## Sr2Ir3PdGa4 (space group P-4m2, No. 115)
r2SCAN meta-GGA results
imaginary part of the dielectric constant due to interband transitions at 3 eV: 10
imaginary part of the dielectric constant due to interband transitions at 5 eV: 4.8